Calculated properties

formula; space group; case; functional; remark; conduction-band effective mass [m_0]
alpha-Bi2O5Se; Aem2; -; r2SCAN+D4; doubtful; 0.75
AlB6N7; Fmm2; at 1 GPa; DFT-LDA; -; 0.51
MgO7Zn6; Imm2; +1% biaxial strain parallel to (001); GGA-PBE; -; 0.17
YAlN2; P4/mmm; -; DFT-LDA; doubtful; 0.10
BeHg3S6Zn2; Cm; -; GGA-PBEsol; -; 0.09
GeHfO4; Pc; -; r²SCAN; -; 0.62
AlAs3In2; C222_1; -; r²SCAN; -; 0.06
BaHf2O6Sr; Amm2; -1% biaxial strain parallel to (001); mBJ; -; 0.53
Cd4Mn2S3Se3; P3m1; fixed Cd4Zn2S3Se3 cell; PBEsol+U; -; 0.09
As2B3P; Imm2; -; r²SCAN; doubtful; 0.30
MgO2Zn; R-3m; under +2.4% shear between [11-20] and [1-100]; GGA-PBE; -; 0.27
GeSi; Imm2; +0.5% biaxial strain parallel to (010); vdW-DF2; -; 0.25
wurtzite MgTe; P63mc; +1.5% biaxial strain in the (0001) plane; GGA-PBE; -; 0.17
BGaP2; P-6m2; -; rev-vdW-DF2; -; 0.25
CdO4SiZn; Pmma; -; GGA-PBEsol; -; 0.22
Ba2O8Si2Zr; P4bm; -; GGA-PBE; -; 0.50